First-principles data

When a short-circuited W(110)/Hf0.5Zr0.5O2(001)/W(110) capacitor with a polar Pca2_1 film (8 cation planes thick, ordered alloy, bcc W strained to fit the film, abrupt single-domain model, polarization relative to cubic fluorite, Pt replacing the metal in the top electrode's first plane) is calculated with PBEsol with a finer k-mesh on r2SCAN+rVV10 geometries (remark: not checked against measurements; an electrode reconstructed), the energy per unit area for upward polarization relative to downward is -1.02 J/m^2.
We ran r2SCAN+rVV10 on a short-circuited RuO2(100)/Hf0.5Zr0.5O2(001)/RuO2(100) capacitor with a polar Pca2_1 film and O-terminated electrodes (8 cation planes thick, ordered alloy, rutile RuO2 strained to fit the film, abrupt single-domain model, polarization counted from cubic fluorite, with 1/2 O removed and 1/2 F added for each outermost cation at its top interface) (remark: not checked against measurements; an electrode reconstructed; an energy is sensitive to spin) and found that its energy per unit area for upward polarization relative to downward is 0.34 J/m^2.
When a wurtzite Al0.67Sc0.33N(0001) thin-film capacitor with its top and bottom Mo(110) electrodes shorted together (8 cation planes thick, ordered alloy with zigzag chains of the rarer cation, bcc Mo strained to fit the film, single domain, with Ti in place of the metal of the electrode's first plane at its top interface) is calculated with RPBE on r2SCAN+rVV10 geometries (remark: not checked against measurements; an interface reacted; an energy is sensitive to the k-mesh), the energy per unit area for upward polarization relative to downward is 1.01 J/m^2.